Crystal	Space group	Case	Functional	Remark	Result
ZnCdTe2	P-4m2	+1.2% biaxial strain in the (001) plane	bond-order (force field)	-	energy relative to the unstrained cell 1.572 meV/atom; mean in-plane stress, positive in tension 0.680 GPa
hexagonal niobium diboride	-	+2% uniaxial strain along [0001]	SevenNet-l3i5 (machine-learned potential)	-	energy relative to the unstrained cell 3.276 meV/atom; uniaxial stress, positive in tension 5.479 GPa
titanium(IV) oxide	P3$_2$21	+2.4% biaxial strain in the (11-20) plane	Buckingham (force field)	-	energy relative to the unstrained cell 4.836 meV/atom; mean in-plane stress, positive in tension 1.575 GPa
NbTaY$_2$O$_8$	C2	+2% biaxial strain in the (001) plane	SevenNet-l3i5 (machine-learned potential)	-	energy relative to the unstrained cell 5.082 meV/atom; mean in-plane stress, positive in tension 2.860 GPa
Fe$_3$Mn$_2$	Fmmm	-3.6% biaxial strain in the (001) plane, other dimensions held	MACE-MPA-0 (machine-learned potential)	-	energy relative to the unstrained cell 28.26 meV/atom; mean in-plane stress, positive in tension -13.09 GPa
IrMn$_3$	P6$_3$/mmc	-2.25% uniaxial strain along [1-100], other dimensions held	PET-OMAD-S (machine-learned potential)	-	energy relative to the unstrained cell 9.321 meV/atom; uniaxial stress, positive in tension -12.35 GPa
BAlNP	R3m	-1% biaxial strain in the (0001) plane	SevenNet-l3i5 (machine-learned potential)	-	energy relative to the unstrained cell 2.391 meV/atom; mean in-plane stress, positive in tension -3.373 GPa
MgZn2O3	P-3m1	+4.5% biaxial strain in the (0001) plane	PBEsol	-	energy relative to the unstrained cell 37.44 meV/atom; mean in-plane stress, positive in tension 13.31 GPa
NbRu3Al2	Cmmm	+3.6% uniaxial strain along [001]	MACE-MPA-0 (machine-learned potential)	-	energy relative to the unstrained cell 17.78 meV/atom; uniaxial stress, positive in tension 10.41 GPa
AlGaO$_3$	Cm	+1% biaxial strain in the (001) plane	PBEsol	-	energy relative to the unstrained cell 2.012 meV/atom; mean in-plane stress, positive in tension 3.532 GPa
LuYO$_3$	P3m1	+2.4% uniaxial strain along [0001]	PBEsol	-	energy relative to the unstrained cell 3.040 meV/atom; uniaxial stress, positive in tension 3.373 GPa
MoNbN$_2$	P$\bar{3}$m1	-2% uniaxial strain along [0001]	PET-OMAD-S (machine-learned potential)	-	energy relative to the unstrained cell 7.964 meV/atom; uniaxial stress, positive in tension -12.34 GPa
Sn$_2$CdPb$_3$S$_6$	Cmmm	+1.5% biaxial strain in the (100) plane, other dimensions held	MACE-MPA-0 (machine-learned potential)	-	energy relative to the unstrained cell 4.166 meV/atom; mean in-plane stress, positive in tension 1.644 GPa
NbCu$_2$N$_2$Br	P$\bar{6}$m2	+3% biaxial strain in the (10-10) plane	PET-MAD-S 1.6 (machine-learned potential)	-	energy relative to the unstrained cell 16.59 meV/atom; mean in-plane stress, positive in tension 6.931 GPa
SnGeSi$_2$O$_8$	Pm	-1% biaxial strain in the (010) plane	SevenNet-0 (machine-learned potential)	-	energy relative to the unstrained cell 2.403 meV/atom; mean in-plane stress, positive in tension -4.098 GPa
AlIn$_2$AsSb$_2$	Imm2	+3.6% biaxial strain in the (100) plane	PBE+D4	-	energy relative to the unstrained cell 22.99 meV/atom; mean in-plane stress, positive in tension 3.160 GPa
2H-stannic sulfide	-	-0.8% biaxial strain in the (0001) plane	PBE+D3	-	energy relative to the unstrained cell 1.540 meV/atom; mean in-plane stress, positive in tension -1.200 GPa
Ti$_2$CdMgO$_6$	R3	+2.4% uniaxial strain along [1-100]	SevenNet-l3i5 (machine-learned potential)	-	energy relative to the unstrained cell 3.796 meV/atom; uniaxial stress, positive in tension 4.464 GPa
PtCrK$_4$F$_{12}$	R$\bar{3}$m	+1% biaxial strain in the (0001) plane	MACE-MPA-0 (machine-learned potential)	-	energy relative to the unstrained cell 0.259 meV/atom; mean in-plane stress, positive in tension 0.225 GPa
silicon(IV) oxide	P6$_4$22	+2.4% uniaxial strain along [1-100]	PET-OMat-S (machine-learned potential)	-	energy relative to the unstrained cell 3.242 meV/atom; uniaxial stress, positive in tension 3.138 GPa
Ag$_3$Au	Pmmn	+2.4% uniaxial strain along [010]	PBEsol	doubtful	energy relative to the unstrained cell 3.844 meV/atom
ScYSi$_2$O$_7$	C2	+5.4% shear strain between [010] and [100]	PET-MAD-S 1.6+D3(BJ) (machine-learned potential)	-	energy relative to the unstrained cell 6.594 meV/atom; shear stress 3.231 GPa
Ga$_2$TeSe	-	2D sheet, +1.5% uniaxial strain along a shortest lattice vector	PET-OMat-S+D3(BJ) (machine-learned potential)	-	energy relative to the unstrained cell 1.381 meV/atom; uniaxial stress, positive in tension 0.886 N/m
InAg$_4$Y	F$\bar{4}$3m	-0.5% biaxial strain in the (001) plane	PET-MAD-S 1.6 (machine-learned potential)	-	energy relative to the unstrained cell 0.364 meV/atom; mean in-plane stress, positive in tension -0.556 GPa
NdS	Fm-3m	+2% biaxial strain in the (001) plane	PET-OMat-S (machine-learned potential)	-	energy relative to the unstrained cell 12.17 meV/atom; mean in-plane stress, positive in tension 3.875 GPa
In$_4$CdMgO$_8$	F$\bar{4}$3m	-1% uniaxial strain along [110]	PBEsol	-	energy relative to the unstrained cell 0.676 meV/atom; uniaxial stress, positive in tension -1.442 GPa
GaBNP	P-6m2	+2.4% biaxial strain in the (0001) plane	RPBE+D3	-	energy relative to the unstrained cell 28.80 meV/atom; mean in-plane stress, positive in tension 11.89 GPa
lithium aluminum disulfide	P3m1	-1.5% biaxial strain in the (0001) plane	PET-OMat-S (machine-learned potential)	-	energy relative to the unstrained cell 3.384 meV/atom; mean in-plane stress, positive in tension -1.815 GPa
Ge3SiO8	R-3	-3% biaxial strain in the (10-10) plane, other dimensions held	rigid-ion Morse (force field)	-	energy relative to the unstrained cell 37.28 meV/atom; mean in-plane stress, positive in tension -24.83 GPa
VTiNb$_2$O$_8$	C2/m	+1.5% shear strain between [010] and [001]	PET-OMat-S (machine-learned potential)	-	energy relative to the unstrained cell 0.546 meV/atom; shear stress 1.027 GPa
ZnCdO$_2$	P3m1	+1.5% biaxial strain in the (0001) plane	WC	doubtful: it includes the strain energy of another functional's geometry	energy relative to the unstrained cell 10.55 meV/atom
cobalt monoaluminide	P2$_1$3	+0.5% uniaxial strain along [001]	PBE	-	energy relative to the unstrained cell 0.270 meV/atom; uniaxial stress, positive in tension 1.228 GPa